Computed values

[PBEsol] Ba4ZrTaRu2O12 (R-3m) (remark: doubtful: the cell and its end members may not have kept one structure): energy of mixing from Ba4ZrRu3O12 and Ba4ZrTa3O12 in the R-3m structure = -29.49 meV/atom